Calculated properties

compound; symmetry; functional; shear modulus μ [GPa]; tensile modulus [GPa]
Fe1 O32 S7 Te8; P1, no. 1; DFT-r2SCAN; 20; 46